Computed values

Crystal; Space group; Theory; Rigidity modulus [GPa]; Young's modulus E [GPa]
Rb4Bi3SbF16; P1, #1; PBEsol; 16; 40
(SF3)(BF4); R3m; r²SCAN+rVV10; 6; 17